Simulation summary

| compound | symmetry | case | theory | remark | result |
|---|---|---|---|---|---|
| diamond cubic Si | - | interstitial phosphorus atom | HSE06 | - | shortest P–Si separation, defect charge 0 2.15 angstrom; shortest P–Si separation, defect charge -1 2.12 angstrom |
| Ge-doped tetragonal Hf0.5Zr0.5O2 (P42/nmc) with 6.25% of the cation sites substituted | - | stress-free, one quasi-random Hf15Zr15Ge2O64 cell | LDA | not checked against measurements | calculated band-gap energy (counting any defect levels) 4.16 eV |
| elementary step CH3NCH2* → CH3NCH* + H* on the Si-terminated (011) surface of IrSi (axes b < a < c) | - | - | harmonic transition-state theory on r²SCAN+rVV10//rev-vdW-DF2 | the same calculation in rev-vdW-DF2 missed its lab check on barriers | log10(kf/s⁻¹) at 200 °C 9.9; log10(kf/s⁻¹) at 300 °C 10.4; log10(kf/s⁻¹) at 400 °C 10.8; log10 of the reverse rate constant in s⁻¹ at 300 °C, per site at unit coverages 6.1; reactive sticking coefficient at 300 °C (log10) 0.0 |
| P42/nmc-phase Hf0.5Zr0.5O2 whose cation sites are 6.25% Y and whose O sites are 1.56% vacant, the vacancies compensating the dopant | - | clamped to the polar phase's (001) plane at -1% biaxial strain, in its own lowest orientation, one quasi-random Hf15Zr15Y2O63 cell | r²SCAN+rVV10 | this method missed its lab check | energy above the polar Pca2_1 film 20.6 meV per formula unit |
| originally adsorbate-free bixbyite In2O3(111) following oxygen-to-chlorine exchange (3.4 O removed per nm², 2 Cl added per O removed) | - | reaction O(surface) + Cl2(g) → 2 Cl(surface) + 1/2 O2(g), 1.78 nm² cell | HSE06//r²SCAN+rVV10 | not checked against measurements; a rebuilt layer, which a real surface needn't reach | mean differential reaction energy over the range from zero to this coverage -1.35 eV |
| wurtzite GaN | - | gallium vacancy, net spin 0 μB at charge +1 and 1 μB at charge 0, in a metastable form at charge 0 | r2SCAN | the spin is unsure; may be a broken-symmetry spin state; such energies were too low in their lab check | photon energy of vertical emission on electron capture at charge +1, if radiative 1.83 eV; vertical absorption energy for exciting a valence band electron to the defect at charge +1 0.54 eV |
| freestanding (110)-oriented rutile TiO2 (P42/mnm) film 4 cation layers thick | - | 2×1 cell, with 4 H2O taken up on each face per 38 Å² cell | one-shot HSE06 on r²SCAN+rVV10 orbitals and geometries | the same calculation in r2SCAN+rVV10 missed its lab check | E_surf (mean of both faces, relative to the crystal and free H2O at 0 K) -0.59 J m⁻²; ΔE_ads per H2O vs. the bare slab (exothermic if negative) -0.627 eV |
| amorphous Al2O3 with 7.2×10¹⁴ OH/cm² | - | reaction O-H* + MoO2Cl2 → O-MoO2Cl* + HCl at a full inhibitor layer of CF3C2H4SH (bound by CF3C2H4SH + OH* → C3H4SF3* + H2O; 2.7 per nm²), less one molecule per cell,, 1.11 nm² cell, gas at 10 Pa | transition-state theory on optB88-vdW//r²SCAN+rVV10 | not checked against measurements; from a constrained structure, not a true saddle; one patch of a glass that a learned potential made; the slab has a lower form; with estimated vibrations | log10 of the first-order rate constant for reaction of the adsorbed species, in s⁻¹, at 400 °C 3.8 |
| ZnGaInO4 | P2/m, No. 10 | complex of nitrogen incorporated on the oxygen sublattice and tin incorporated on the gallium sublattice, Ga and Zn ordered in rows, charge +1, spin 1/2, on the O site with 2 Ga and 2 Zn at a mean 2.03 Å, about C1 symmetry, nucleus: O with 1 Zn at 1.99 Å and 3 In at 2.16 to 2.17 Å, 2.89 Å from the atom with the most spin | r²SCAN on HSE06 geometries | in a test radical the isotropic part was over 25% off the all-electron value | isotropic hyperfine parameter a for ¹⁷O -11.1 MHz; ¹⁷O dipolar hyperfine coupling T (A∥ = a_iso + 2T) -6.57 MHz |
| wurtzite AlN | P63mc | N on Al's site, net spin 0 μB at charge 0 and 1 μB at charge -1, in a metastable form at charge -1 | HISS + one-dimensional multiphonon theory with HSE06 coupling | a lower electronic state was found; one vibration describes it poorly; such values missed their lab check badly, and real capture can be far faster | direct MPE electron capture cross section at 300 K (initial charge 0) 2e-14 cm² |
| alpha-quartz SiO2 | P3221, No. 154 | interstitial carbon atom | HSE06 | - | shortest C–O separation, defect charge +4 1.27 angstrom; shortest C–O separation, defect charge +2 1.11 angstrom; shortest C–O separation, defect charge -1 1.32 angstrom; shortest C–O separation, defect charge -2 1.42 angstrom |
| polar orthorhombic (Pca21) ZrO2 with Cr on 18.8% of the cation sites and compensating vacancies on 4.69% of the O sites | - | stress-free, one quasi-random Zr26Cr6O61 cell | r²SCAN+rVV10 | not checked against measurements; the polar phase is strongly distorted | a lattice parameter 5.202 angstrom; unit-cell edge b 5.036 angstrom; cell length c 5.059 angstrom |